DFT results

With r2SCAN, we obtain for the (11-2) surface of Ti2NbC (C2/m) a WF of 4.16 eV. With DD-r²SCANH, we obtain for KMgBO3 (P2_13) an Eg^dir − Eg (DD-r2SCANH) of 0.15 eV. With r2SCAN, we obtain for Ni3Pt (Pmmm) a formation energy from the elements of -0.06 eV per atom. With r2SCAN, we obtain for TaNi5Cu2 (I4/mmm) an atomic volume of 11.5 Å³ per atom.